Calculated properties

* tantalum carbide (space group Fm-3m, No. 225), Co_i: PBEsol on r2SCAN geometries (remark: not checked against measurements) solution energy (against bulk Co) 4.49 eV
* amorphous Al2O3, one H2O molecule, at one cell's lowest site, centred 2.35 Å from the nearest atom of the undisturbed glass, closest contact H to O 1.59 Å: rev-vdW-DF2 on r2SCAN+rVV10 geometries (remark: not checked against measurements; a learned potential made the glass; bonds of the glass change; for the intact gas, which may also react with the glass) solution energy (from the free gas, negative if bound) -0.52 eV
* scandium trialuminide (space group Pm-3m, No. 221), Rh_Al, element-rich limits at μi = μi(pure element) or where a vacancy formation energy reaches zero, other compounds neglected: RPBE on r2SCAN geometries (remark: not checked against measurements) solution energy (Al-rich, Rh from bulk Rh) -1.30 eV, solution energy (Sc-rich, Rh from bulk Rh) -1.88 eV
* interstitially incorporated Al in amorphous CaMgSi2O6, charge q = +3, EF − E_VBM = Eg/2, mean of the per-cell minimum-energy sites: r2SCAN+rVV10 on r2SCAN geometries (remark: not checked against measurements; a learned potential made the glass) solution energy (against bulk Al) -2.47 eV, solution energy (against a free Al atom) -6.21 eV
* H-containing amorphous SiBCN (8 at.% H, simulated as Si28B24N54C8H10), one CH4 molecule, most stable site in a single supercell, center 2.42 Å from the nearest unperturbed host atom, shortest guest–host distance d(H–H) = 2.20 Å: PBE0-D3(BJ) on r2SCAN+rVV10 geometries (remark: not checked against measurements; the glass is a bond-switching model; for the intact gas, which may also react with the glass) solution energy (from the free gas, negative if bound) -0.42 eV
* interstitially incorporated Li in amorphous ZrO2, charge q = +1, EF − E_VBM = Eg/2, mean of the per-cell minimum-energy sites: r2SCAN meta-GGA (remark: not checked against measurements; a learned potential made the glass) solution energy (against bulk Li) -2.84 eV, solution energy (against a free Li atom) -4.41 eV
* interstitially incorporated Ru in amorphous GeSe2, charge q = +3, EF − E_VBM = Eg/2, mean of the per-cell minimum-energy sites: DD-PBE0 on r2SCAN geometries (remark: not checked against measurements; a learned potential made the glass; the guest binds to a flaw of the glass in some cells; charge or spin leaves the guest in some cells) solution energy (against a free Ru atom) -3.70 eV
* rhodium aluminide (space group Pm-3m, No. 221), O_i, lowest-energy site, O coordinated by 2 Al, relative to gas-phase O2: r2SCAN meta-GGA (remark: not checked against measurements) solution energy (without zero-point energy) 0.31 eV, solution energy (with zero-point energy) 0.34 eV
* W (space group Im-3m), C trapped at a vacancy, C next to 5 W, including the vacancy's formation, C taken from diamond: r2SCAN meta-GGA (remark: not checked against measurements) solution energy (without zero-point energy) 3.49 eV
* ruthenium (space group P63/mmc, No. 194), B_i, energetically preferred site, surrounded by 6 Ru, B chemical potential set by rhombohedral α-B: r2SCAN+rVV10 on rescaled r2SCAN geometries (remark: the same calculation in r2SCAN missed its lab check on heats of solution) solution energy (without zero-point energy) 1.02 eV
* WSi2 (space group I4/mmm), Ti on W's site: RPBE on r2SCAN geometries (remark: not checked against measurements; may not be converged with the cell's size) solution energy (against bulk Ti and bulk W) -0.38 eV
* titanium trialuminide (space group I4/mmm, No. 139), Hf_Al, most stable of the symmetry-inequivalent sites: r2SCAN meta-GGA (remark: not checked against measurements) solution energy (against bulk Hf and bulk Al) 0.54 eV